Computed values

Hf4ZrN5 (space group I4/mmm, no. 139), +2% biaxial strain in the (001) plane, other dimensions held / LDA / calculated Eg 0.00 eV
Fe4Co3Ni (space group Im-3m, no. 229), -1% uniaxial strain along [111] / PBE / lattice parameter a 5.674 Å / crystal density 8.345 g/cm³ / nearest-neighbor distance averaged over all atoms 2.436 Å / minimum first-shell coordination distance d_min of Fe 2.436 Å / longest Fe bond length in the first coordination shell 2.464 Å / avg. transverse strain εT 0.235 %
In3Ga2AlP6 (space group Cm, no. 8), +2.25% biaxial strain in the (001) plane / LDA / lattice parameter a 21.14 Å / unit cell dimension b 4.060 Å / cell length c 6.801 Å / crystal density 4.240 g/cm³ / nearest-neighbor distance averaged over all atoms 2.405 Å / minimum first-shell coordination distance d_min of Al 2.376 Å
WGeTi (space group C2/m, no. 12) / PBE / density of states within about 0.2 eV of the Fermi energy 0.405 states/eV per atom